MACE-MPA-0 (machine-learned potential) predicts that the (110) surface plane of CrPd8 (No. 139) (d_slab = 11.6 Å) (remark: not the ground state) has a surface energy of 1.53 J/m².